- α-cristobalite SiO2(101) with 4.9 single silanols per nm², band of the O-H stretch of hydrogen-bonded OH bonded to Si (one mode per cell) at the reacting site after the step O-H* + Hf(MeCp)2Me(OMe) → O-Hf(MeCp)Me(OMe)* + MeCpH, 1.6 nm² cell: rev-vdW-DF2 (remark: such values missed their lab check in r2SCAN+rVV10; the product may have lower forms) band position (harmonic approximation) 3128 cm^-1
- CaTiO3 (perovskite, 8 f.u. cell, 1 Na in place of Ca, 1 F in place of O), lowest-energy configuration found, zero stress, space group Pm, pseudocubic axes a ≤ b ≤ c, single-domain response at 0 K and constant strain: LDA (remark: the same calculation in r2SCAN+rVV10 missed its lab check; the perovskite cell's tilts and polarity may come from its cation order; the cell is polar, so this may be a frozen ferroelectric's response; r2SCAN+rVV10 overestimates undoped CaTiO3's permittivity) b-axis relative permittivity between −1 and +1 MV/cm 107, electric-field-induced polarisation in the b direction under 1 MV/cm 9.41 μC cm⁻², charged energy density for a b-axis field of 1 MV/cm 4.27 J/cm³
- Ag [Fm-3m], solute Ca atoms: PBEsol on r²SCAN geometries (remark: the same calculation in r2SCAN missed its lab check on differences between solutes) equilibrium activation enthalpy of vacancy-assisted diffusion, with its most stable site as the zero of energy 1.48 eV
- C on Si's site with added F near the interface of nitrided SiO2 on the polar faces of 4H-SiC, 5.8 Å into the 4H-SiC from interface 1 (4H-SiC Si face (0001), SiO2 nitrided): HISS (remark: one site in one model; not checked against measurements) passivation reaction energy referenced to F2 molecules, with the Fermi level at midgap of 4H-SiC (negative = exothermic) 0.80 eV, defect passivation reaction energy from HF evolving 1/2 H2, exothermic negative, E_F at midgap of 4H-SiC 3.84 eV
- MgAl2O4 spinel [Fd-3m], interstitial Pt, in the growth that favours it most, with chemical potentials relative to the elements of 0 eV for Pt: r²SCAN with HSE06 band edges (remark: a lower state may be missing; not checked against measurements) formation energy at the VBM for charge state +2 1.82 eV, formation energy at the VBM for charge state +1 4.80 eV, formation energy at the VBM for charge state 0 8.30 eV, formation energy at the VBM for charge state -1 14.69 eV, defect formation energy at mid-gap 8.30 eV
- ZnSe, palladium at the zinc position: DD-RSH-CAM zero-phonon line (ZPL) for hole capture at q = -1 1.57 eV, relaxation energy E_rel (hole capture, initial charge -1) 0.29 eV, mean phonon energy of the q → q + 1 hole-capture transition with q = -1 21 meV, HR factor S, lower limit (h⁺ capture, charge state -1) 13.8, classical barrier for nonradiative hole capture in charge state -1 1.44 eV, vertical emission energy for radiative hole capture by the -1 state 1.28 eV
- O vacancy with added H and OH near the interface of SiO2 on Si(001) (model 2), d_int = 0.8 Å (in Si, from interface #1): r2SCAN (remark: one site in one model; this method missed its lab check) O–H bond length in charge state 0 0.970 Å, harmonic O-H stretch wavenumber, charge state 0 3586 cm^-1, anharmonically corrected O-H stretching frequency, q = 0 3343 cm^-1, harmonic O-D stretching-mode wavenumber in the 0 charge state 2610 cm^-1, anharmonic O-D LVM wavenumber, q = 0 2482 cm^-1
- alpha-Al2O3 [R-3c], complex formed by lanthanum at the aluminum position and zirconium at the aluminum position, charge -1, spin 1, about C1 symmetry, nucleus: La with 8 O at 2.16 to 3.06 Å, part of the defect, 2.79 Å from the atom with the most spin: r²SCAN on HSE06 geometries Voronoi atomic spin population ρ 0.324 electrons
- wurtzite ZnO [P63mc], N on O's site next to interstitial Zn, charge +1, C1 symmetry, local vibrational mode: the highest of 3 found about its light atoms, mainly a stretch of Zn-N: r2SCAN (remark: its lab check passed, but had no case like this) ν_harm(¹⁵N) − ν_harm(¹⁴N) for isotopic substitution of the defect N -17.3 cm^-1
- solid Ga(CH2SiMe3)3 (CH2SiMe3 has SMILES C[Si](C)(C)[CH2-]), molecular crystal, space group P-1, Z = 2 in the primitive cell, hypothetical structure based on the In analogue: r²SCAN+rVV10//rev-vdW-DF2 (remark: the same calculation in rev-vdW-DF2 missed its lab check on differences between like compounds) latent heat of sublimation at 298 K 102.7 kJ mol⁻¹
- gaseous CoFCl(tmeda)⁻, triplet, in loosely held pieces, anion of: chlorofluoro(tetramethylethylenediamine)cobalt: ωB97X-D3(BJ) charge on the Co atom from Hirshfeld population analysis (HPA) -0.05 e, charge on the F atom from Hirshfeld population analysis (HPA) -0.40 e, charge on the Cl atom from Hirshfeld population analysis (HPA) -0.43 e, Hirshfeld N_α − N_β for the Co atom 1.93, Hirshfeld N_α − N_β for the F atom 0.04, Hirshfeld N_α − N_β for the Cl atom 0.04
- amorphous In-Zn oxide (In:Zn = 2:1), O atom (bonded to 1 In and 2 Zn; 3.68 Å from the defect) at interstitial H (charge -1; as a hydroxyl; nearest metals In at 2.4 Å, In at 2.5 Å, In at 2.6 Å, Zn at 2.6 Å and In at 2.9 Å): LAK on r²SCAN geometries (remark: such values missed their lab check; a learned potential made the glass; the structure isn't a minimum in HSE06; it may ionize in a larger cell; metals trap two of the electrons, and in HSE06 such forms are almost never as stable as charge +1; includes a lasting rearrangement of the glass) C_Q(¹⁷O) 5.31 MHz
- InAl3As4 [P-43m], nickel at the indium position, alloy with ordered site occupancies: r2SCAN unpaired electron number in the q = 0 state 3, unpaired electron number in the q = -1 state 2, unpaired electron number in the q = -2 state 1, m_loc(Ni), q = 0, PAW-sphere projection 1.35 μ_B, m_loc(Ni), q = -1, PAW-sphere projection 1.26 μ_B, m_loc(Ni), q = -2, PAW-sphere projection 0.80 μ_B
- an isolated pair of neutral Lu and Hg atoms, lowest electronic state found, relative to the separate atoms: scalar-relativistic PBE0 (remark: not checked against measurements) interaction energy ΔE_int at 1.6 Å 24.86 eV, interaction energy ΔE_int at 1.8 Å 11.66 eV, interaction energy ΔE_int at 2 Å 5.336 eV, interaction energy ΔE_int at 2.2 Å 2.256 eV, interaction energy ΔE_int at 2.4 Å 0.754 eV, interaction energy ΔE_int at 2.6 Å 0.053 eV
- gaseous InC8H22N3, the monomer of In2(NHtBu)2(NMe2)4, from the crystal with space group P21/c, 2 formula units per primitive cell, hypothetical packing copied from the Al analogue: rev-vdW-DF2 electric dipole moment 1.38 D
- HI* → H* + I* on mixed Ni/Si-terminated NiSi(111), I-precovered at 6.0 per nm², surface cell area 1.16 nm²: rev-vdW-DF2 (remark: this method missed its lab check on clean surfaces' barriers; an adsorbed state may be short-lived) energy barrier for the surface reaction from the adsorbed initial state 0.72 eV